Simulation summary

The (10-12) face of Mg2TiO3 (space group P6_3/mmc, No. 194) was studied in DFT-r2SCAN, where its surface energy equals 1.62 J/m2.
Li5Al3B2Te10 (space group I-4, No. 82) was studied in B3LYP, where its formation energy equals -0.71 eV/atom.
Within r2SCAN+rVV10, CuInTeS (space group I2_12_12_1, No. 24) is found to have a volume of 25.1 Å³/atom.
Ra2PbTiO6 (space group P4mm, No. 99) was studied in DFT-HSE06, where its computed least direct gap equals 2.51 eV.